rev-vdW-DF2 predicts that the reaction RuO(tmm)* → RuO* + tmm* on Ru(10-15) (tmm: trimethylenemethane) has a ruthenium-carbon distance in the activated complex (bond being broken) of 3.16 Å, a magnitude of the TS imaginary frequency with the slab atoms held fixed of 119 cm⁻¹, a transition-state net Bader charge of the adsorbate of -1.03 e and a change in forward activation energy on including zero-point energy of -0.04 eV.